Calculated properties

When beryllium-doped BP with a dopant concentration of 10^19 cm⁻³, grown at 1100 °C and anion share 0.2 is calculated with VASP (PBEsol) (remark: in holes, at the solubility limit), the log10 of the doping limit per cm³ is 19.73. When tantalum-doped WSe$_2$ with a dopant concentration of 10^20.65 cm⁻³, grown at 500 °C and anion share 0.6 is calculated with VASP (PBEsol with hybrid band edges) (remark: in holes, at the solubility limit), the log10 of the doping limit per cm³ is 19.70. When boron-doped 4H-SiC with a doping concentration of 10^17 cm⁻³, grown at 1200 °C and anion share 1 is calculated with VASP (PBEsol) (remark: in holes, at the solubility limit), the log10 of the doping limit per cm³ is 17.72. We ran HSE06 defect energies with mass action on niobium-doped WS$_2$ with a dopant concentration of 10^20.6 cm⁻³, grown at 1100 °C and anion share 0.8 (remark: in holes, at the solubility limit) and found that its log10 of the doping limit per cm³ is 20.66. We ran VASP (PBEsol with hybrid band edges) on GaSb grown in a hydrogen ambient (10^−3 bar, 520 °C, anion share 0) with Ge at a doping level of 10^19.1 cm⁻³ and given a post-growth anneal at 350 °C (remark: in holes, at the solubility limit) and found that its log10 of the doping limit per cm³ is 20.16. When arsenic-doped CdTe with a dopant concentration of 10^17.3 cm⁻³, grown at 600 °C and anion share 0.1 is calculated with VASP (PBEsol with hybrid band edges) (remark: in holes, at the solubility limit), the log10 of the doping limit per cm³ is 16.99. We ran our DFT code (r2SCAN) on GaAs, doped with 10^19.5 cm⁻³ Zn, grown at 500 °C with anion share 0.6 and 10^−1 bar of hydrogen, annealed at 400 °C (remark: in holes, at the solubility limit) and found that its log10 of the doping limit per cm³ is 20.26. When beryllium-doped GaSb with a dopant concentration of 10^20.68 cm⁻³, grown at 700 °C and anion share 0.92 is calculated with VASP (PBEsol) (remark: in holes, at the solubility limit), the log10 of the doping limit per cm³ is 20.53. When GaSb grown in a hydrogen ambient (10^−2 bar, 625 °C, anion share 0.72) with Zn at a doping level of 10^19.35 cm⁻³ and given a post-growth anneal at 450 °C is calculated with VASP (PBEsol) (remark: in holes, at the solubility limit), the log10 of the doping limit per cm³ is 20.70. We ran VASP (PBEsol with hybrid band edges) on sodium-doped SnSe with a dopant concentration of 10^19.3 cm⁻³, grown at 570 °C and anion share 1 (remark: in holes, at the solubility limit) and found that its log10 of the doping limit per cm³ is 20.21. We ran our DFT code (r2SCAN) on tantalum-doped MoS$_2$ containing 15 mol% MoSe$_2$, with a dopant concentration of 10^20.5 cm⁻³, after growth in 10^−3 bar of hydrogen at 850 °C and anion share 0.6 followed by annealing at 775 °C (remark: hydrogen from H2 or its compound with the anion, whichever gives it the lower chemical potential; in holes, at the solubility limit) and found that its log10 of the doping limit per cm³ is 20.73. We ran our DFT code (r2SCAN) on Si:Ga ([Ga] = 10^20.4 cm⁻³) grown at 1200 °C (remark: in holes, at the solubility limit) and found that its log10 of the doping limit per cm³ is 20.51. We ran our DFT code (r2SCAN) on sodium-doped SnS with a dopant concentration of 10^19.58 cm⁻³, grown at 520 °C and anion share 1 (remark: in holes, at the solubility limit) and found that its log10 of the doping limit per cm³ is 20.51. When beryllium-doped BAs with a dopant concentration of 10^19.7 cm⁻³, grown at 850 °C and anion share 0.6 is calculated with HSE (25% exact exchange, 33% in cubic BN) defect energies in mass action (remark: in holes, at the solubility limit), the log10 of the doping limit per cm³ is 18.87. When magnesium-doped GaSe with a dopant concentration of 10^17.55 cm⁻³, grown at 800 °C and anion share 1 is calculated with VASP (PBEsol with hybrid band edges) (remark: in holes, at the solubility limit), the log10 of the doping limit per cm³ is 15.51. When beryllium-doped GaAs with a dopant concentration of 10^20.48 cm⁻³, grown at 900 °C and anion share 0.72 is calculated with VASP (PBEsol) (remark: in holes, at the solubility limit), the log10 of the doping limit per cm³ is 20.88.